Simulation summary

a-InGaZnO4 (cooling rate 270 K/ps), Ga atom (neighbours O at 1.85, 1.89, 1.95 and 2.03 Å; H at 1.74 Å; nearest metal Ga at 2.88 Å; 1.74 Å from the defect) at an O vacancy holding two H (charge 0; as two H on metals; the missing O was bonded to 2 In and 2 Ga; nearest metals Ga at 1.8 Å, In at 2.1 Å, Ga at 2.4 Å, In at 2.5 Å and In at 3.6 Å) / LAK ΔSCF on r²SCAN geometries (remark: not checked against measurements; a learned potential made the glass) / Ga 2p core-level binding energy shift relative to the Ga average in the defect-free film: 0.19 eV
monoclinic gallium sesquioxide, Al-Ga pair (Al_Ga–Ga_i), charge +1, on the Ga site with 4 O at 1.84 to 1.87 Å, atom: Ga with 4 O at 1.95 to 2.05 Å, 1 Ga at 2.26 Å and 1 Al at 2.60 Å, part of the defect / PBEsol ΔSCF on r²SCAN geometries (remark: such values missed their lab check, which had only other elements) / Ga 2p XPS chemical shift vs. the mean of all gallium sites in the defect-free crystal: -0.21 eV
a-In–Ga–Zn–O with cation ratio In:Ga:Zn = 1:4:1, Ga atom (neighbours O at 1.82, 1.86, 1.86 and 1.92 Å; nearest metal Ga at 3.06 Å; 2.2 Å from the defect) at an O vacancy (charge +2; the missing O was bonded to 3 Ga; nearest metals Ga at 2.0 Å, Ga at 2.1 Å, Ga at 2.2 Å, Ga at 2.9 Å and Ga at 3.5 Å) / r²SCAN ΔSCF (remark: not checked against measurements; a learned potential made the glass; includes a lasting rearrangement of the glass; without the cell's charged background, about 0.2 eV higher per unit of positive charge) / Ga 2p core-level binding energy shift relative to the Ga average in the defect-free film: 0.53 eV